Within SCAN+rVV10, orthorhombic ScTi3 (space group Pmmn, orthorhombic) is found to have a density of states within about 0.4 eV of the Fermi level of 1.151 states/eV per atom.
A Sr atom occupying an Y lattice site (site 3 of 3) in trigonal MgY2Zn3 (space group P-3m1, trigonal) (1 out of 12) was studied in HISS, where its density of states within about 0.4 eV of the Fermi level equals 0.387 states/eV per atom.
Within DFT-PBEsol, tetragonal Rh3NiGa2 (space group P4/mmm, tetragonal) is found to have a density of states within about 0.4 eV of the Fermi level of 0.828 states/eV per atom, a spin polarisation near the Fermi level of -40.71 % and a largest spin moment on one atom of 0.825 μB.
Within DFT-r2SCAN, a neutral vanadium antisite on the Zn site (next to 2 Cu, 2 V and 8 Zn) in tetragonal VCuZn6 (space group P4/mmm, tetragonal) (32-atom supercell) is found to have a density of states within about 0.4 eV of the Fermi level of 0.417 states/eV per atom.